DFT results

[DFT (r2SCAN)] (101)-oriented Hf₃NiPt₂ surface [Pnma, No. 62], no spin: work function = 4.0 eV